Simulation summary

[derived from AMSET without the carriers' screening of phonons (r2SCAN's bands fitted to HSE06's, with spin-orbit coupling), and from the phonons' Boltzmann equation (r2SCAN)] ordered AlSb0.5P0.5 in I-42d: peak figure of merit with electrons at 600 K for the lattice scaled from 300 K = 0.112
[derived from AMSET without the carriers' screening of phonons (r2SCAN's bands fitted to HSE06's, with spin-orbit coupling), and from the phonons' Boltzmann equation (r2SCAN+rVV10)] Tl2HfTe3 in P21/m: peak figure of merit with electrons at 600 K for the lattice scaled from 300 K = 0.846
[derived from AMSET without the carriers' screening of phonons (r2SCAN's bands fitted to HSE06's, with spin-orbit coupling), and from the phonons' Boltzmann equation (r2SCAN)] BeCdSi2P4 in I-4: peak figure of merit with electrons at 600 K for the lattice scaled from 300 K = 0.237
[derived from AMSET without the carriers' screening of phonons (r2SCAN's bands fitted to HSE06's, with spin-orbit coupling), and from the phonons' Boltzmann equation (r2SCAN+U)] ilmenite-type CuVO3 in R-3: peak figure of merit with electrons at 600 K for the lattice scaled from 300 K = 0.317
[derived from AMSET without the carriers' screening of phonons (r2SCAN's bands fitted to HSE06's, with spin-orbit coupling), and from the phonons' Boltzmann equation (r2SCAN+rVV10)] OsSbTe in P21/c: peak figure of merit with electrons at 600 K for the lattice scaled from 300 K = 0.119
[derived from AMSET without the carriers' screening of phonons (r2SCAN's bands fitted to HSE06's, with spin-orbit coupling), and from the phonons' Boltzmann equation (r2SCAN+rVV10)] chalcopyrite CuGaS2 in I-42d, temperature: 300: peak figure of merit with electrons at 600 K for the lattice scaled from 300 K = 0.064
[derived from AMSET without the carriers' screening of phonons (r2SCAN's bands fitted to HSE06's, with spin-orbit coupling), and from the phonons' Boltzmann equation (r2SCAN+rVV10)] SbS2 in C2/m: peak figure of merit with electrons at 600 K for the lattice scaled from 300 K = 0.401
[derived from AMSET without the carriers' screening of phonons (r2SCAN's bands fitted to HSE06's, with spin-orbit coupling), and from the phonons' Boltzmann equation (r2SCAN)] Ag2CdSnS4 in Pmn21: peak figure of merit with electrons at 600 K for the lattice scaled from 300 K = 0.453
[derived from AMSET without the carriers' screening of phonons (r2SCAN's bands fitted to HSE06's, with spin-orbit coupling), and from the phonons' Boltzmann equation (r2SCAN)] stannite CZGS in I-42m: peak figure of merit with electrons at 600 K for the lattice scaled from 300 K = 0.117
[derived from AMSET without the carriers' screening of phonons (r2SCAN's bands fitted to HSE06's, with spin-orbit coupling), and from the phonons' Boltzmann equation (r2SCAN+rVV10)] Sc2SeS2 in Fddd, temperature: 600, bands: hse06, carriers: electrons, doping: 19: peak figure of merit with electrons at 600 K for the lattice scaled from 300 K = 0.204
[derived from AMSET without the carriers' screening of phonons (r2SCAN's bands fitted to HSE06's, with spin-orbit coupling), and from the phonons' Boltzmann equation (r2SCAN)] chalcopyrite CuBSe2: peak figure of merit with electrons at 600 K for the lattice scaled from 300 K = 0.349
[derived from AMSET without the carriers' screening of phonons (r2SCAN's bands fitted to HSE06's, with spin-orbit coupling), and from the phonons' Boltzmann equation (r2SCAN+rVV10)] CaCu2O4 in I41/a: peak figure of merit with electrons at 600 K for the lattice scaled from 300 K = 0.056
[derived from AMSET without the carriers' screening of phonons (r2SCAN's bands fitted to HSE06's, with spin-orbit coupling), and from the phonons' Boltzmann equation (r2SCAN+rVV10)] ordered InSe0.75S0.25 in P63mc: peak figure of merit with electrons at 600 K for the lattice scaled from 300 K = 0.078
[derived from AMSET without the carriers' screening of phonons (r2SCAN's bands fitted to HSE06's, with spin-orbit coupling), and from the phonons' Boltzmann equation (r2SCAN+rVV10)] ordered Mg0.2Zn0.8Se in P3m1: peak figure of merit with electrons at 600 K for the lattice scaled from 300 K = 0.0326
[derived from AMSET without the carriers' screening of phonons (r2SCAN's bands fitted to HSE06's, with spin-orbit coupling), and from the phonons' Boltzmann equation (r2SCAN+rVV10)] Cu2TiSe3 in C2/m: peak figure of merit with electrons at 600 K for the lattice scaled from 300 K = 0.657
[derived from AMSET without the carriers' screening of phonons (r2SCAN's bands fitted to HSE06's, with spin-orbit coupling), and from the phonons' Boltzmann equation (r2SCAN)] SrP in P-62m: peak figure of merit with electrons at 600 K for the lattice scaled from 300 K = 0.119